Formula	System	Functional	Remark	Result
gaseous Al(N(CH3)2)2(MeCp)	-	PBE0-D3(BJ)	-	permanent dipole moment 1.18 D; orbital energy of the HOMO, ε_HOMO -5.58 eV; calculated H-L gap 5.29 eV; zero-point energy, E_ZPE 725.8 kJ mol⁻¹; Sm° (T = 298 K) 529 J/(mol K)
gaseous CoS	name: cobalt monosulfide	ωB97M-V without VV10//ωB97X-D3(BJ)	-	molecular dipole moment 5.29 D
gaseous PbH	-	PBE0-D3(BJ)	spin-orbit coupling is treated only roughly	dipole moment μ 1.05 D; highest occupied molecular orbital eigenvalue, ε_HOMO -4.74 eV; calculated H-L gap 1.78 eV; E_ZPVE 9.6 kJ mol⁻¹; standard-state entropy at 298 K 221 J/(mol K); harmonic frequency of the mode with the highest IR intensity 1610 1/cm
hydrogen–calcium neutral-atom pair in isolation	lowest-energy state found, μ > 0 for Ca(δ+) polarity	scalar-relativistic r²SCAN	-	net electric dipole at a pair distance of 1.2 Å 1.09 D; net electric dipole at a pair distance of 1.3 Å 1.11 D; net electric dipole at a pair distance of 1.4 Å 1.19 D; net electric dipole at a pair distance of 1.5 Å 1.35 D
potassium–platinum neutral-atom pair in isolation	lowest-energy state found, μ > 0 for Pt(δ+) polarity	scalar-relativistic r²SCAN	-	net electric dipole at a pair distance of 1.3 Å -2.87 D; net electric dipole at a pair distance of 1.4 Å -3.53 D; net electric dipole at a pair distance of 1.5 Å -4.11 D; net electric dipole at a pair distance of 1.6 Å -4.61 D; net electric dipole at a pair distance of 1.8 Å -5.40 D; net electric dipole at a pair distance of 2 Å -6.07 D
an isolated pair of neutral Br and Ru atoms	lowest electronic state found, positive if the Ru end is positive	scalar-relativistic r²SCAN	-	net electric dipole at a pair distance of 0.7 Å -2.00 D; net electric dipole at a pair distance of 0.8 Å -1.80 D; net electric dipole at a pair distance of 0.9 Å -0.64 D; net electric dipole at a pair distance of 1 Å -1.69 D; net electric dipole at a pair distance of 1.1 Å -0.90 D; net electric dipole at a pair distance of 1.2 Å -0.27 D
gaseous GeF4(NCMe)	NCMe: acetonitrile	PBE0-D3(BJ)	-	dipole moment μ 8.46 D; highest occupied molecular orbital eigenvalue, ε_HOMO -10.79 eV; calculated H-L gap 9.90 eV; E_ZPVE 148.9 kJ mol⁻¹; standard-state entropy at 298 K 420 J/(mol K); harmonic frequency of the mode with the highest IR intensity 768 1/cm
gaseous Ga(C2H5)2I	-	ωB97X-D3(BJ)	-	molecular dipole moment 2.81 D
gaseous SiF3(NHMe)	-	PBE0-D3(BJ)	-	dipole moment μ 2.97 D; highest occupied molecular orbital eigenvalue, ε_HOMO -7.83 eV; calculated H-L gap 7.42 eV; E_ZPVE 169.1 kJ mol⁻¹; standard-state entropy at 298 K 361 J/(mol K); harmonic frequency of the mode with the highest IR intensity 957 1/cm
gaseous CH3N(CH3)SiH2SiCl3	-	ωB97X-D3(BJ)	-	molecular dipole moment 2.52 D
an isolated pair of neutral C and Cd atoms	lowest electronic state found, positive if the Cd end is positive	scalar-relativistic r²SCAN	-	net electric dipole at a pair distance of 0.45 Å -0.82 D; net electric dipole at a pair distance of 0.5 Å -3.96 D; net electric dipole at a pair distance of 0.6 Å -2.38 D; net electric dipole at a pair distance of 0.7 Å -2.08 D; net electric dipole at a pair distance of 0.8 Å -1.76 D; net electric dipole at a pair distance of 0.9 Å -1.29 D
gaseous GaI3	name: gallium triiodide	ωB97M-V without VV10//ωB97X-D3(BJ)	-	molecular dipole moment 0.01 D